Calculated properties

| Formula | Space group | Method | Electron effective mass m* [mₑ] |
|---|---|---|---|
| Sc2In2GaN5 | C2/m | HSE06 | 0.21 |